Relaxed structures from a DFT study of a free-standing 1.07 nm diameter [0001] nanowire of Ti (P63/mmc); 24 atoms per repeat

They can include metastable forms, forms that only their symmetry keeps from distorting, and reference structures, such as a clean host or a free molecule. Many lattices were held, and may come from another functional.

A wire (24 Ti atoms), relaxed in PBEsol:
24
Lattice="4.6383 0 0 0 20 0 0 -10 17.3205" pbc="T F F"
Ti 1.16 3.717 4.625
Ti 1.16 6.283 4.625
Ti 3.479 5 5.425
Ti 3.479 2.146 5.532
Ti 3.479 7.854 5.532
Ti 1.16 2.198 7.043
Ti 1.16 5 7.047
Ti 1.16 7.801 7.043
Ti 3.479 0.864 7.753
Ti 3.479 9.136 7.753
Ti 3.479 3.603 7.854
Ti 3.479 6.397 7.854
Ti 1.16 3.603 9.467
Ti 1.16 6.397 9.467
Ti 1.16 0.864 9.567
Ti 1.16 9.136 9.567
Ti 3.479 2.199 10.278
Ti 3.479 5 10.273
Ti 3.479 7.802 10.278
Ti 1.16 2.146 11.789
Ti 1.16 7.854 11.789
Ti 1.16 5 11.895
Ti 3.479 3.717 12.696
Ti 3.479 6.283 12.696

A wire (24 Ti atoms), relaxed in r2SCAN:
24
Lattice="4.6383 0 0 0 20 0 0 -10 17.3205" pbc="T F F"
Ti 1.16 3.703 4.54
Ti 1.16 6.298 4.541
Ti 3.479 5 5.364
Ti 3.479 2.08 5.477
Ti 3.479 7.919 5.477
Ti 1.16 2.145 7.012
Ti 1.16 5 7.015
Ti 1.16 7.854 7.012
Ti 3.479 0.784 7.724
Ti 3.479 9.216 7.724
Ti 3.479 3.575 7.837
Ti 3.479 6.424 7.838
Ti 1.16 3.576 9.483
Ti 1.16 6.425 9.483
Ti 1.16 0.784 9.597
Ti 1.16 9.216 9.596
Ti 3.479 2.146 10.308
Ti 3.479 5 10.305
Ti 3.479 7.855 10.308
Ti 1.16 2.081 11.843
Ti 1.16 7.92 11.843
Ti 1.16 5 11.957
Ti 3.479 3.702 12.78
Ti 3.479 6.297 12.78

A wire (24 Ti atoms), relaxed in r2SCAN:
24
Lattice="4.6383 0 0 0 20 0 0 -10 17.3205" pbc="T F F"
Ti 1.16 3.658 4.505
Ti 1.16 6.324 4.505
Ti 3.479 4.982 5.344
Ti 3.479 2.071 5.448
Ti 3.479 7.9 5.449
Ti 1.16 2.157 6.961
Ti 1.16 5.013 6.985
Ti 1.16 7.859 6.968
Ti 3.479 0.767 7.765
Ti 3.479 3.568 7.844
Ti 3.479 6.425 7.847
Ti 3.479 9.231 7.793
Ti 1.16 0.776 9.516
Ti 1.16 3.586 9.487
Ti 1.16 6.439 9.487
Ti 1.16 9.242 9.545
Ti 3.479 2.14 10.344
Ti 3.479 5.003 10.343
Ti 3.479 7.861 10.36
Ti 1.16 2.076 11.862
Ti 1.16 7.925 11.877
Ti 1.16 5.002 11.987
Ti 3.479 3.657 12.809
Ti 3.479 6.339 12.816
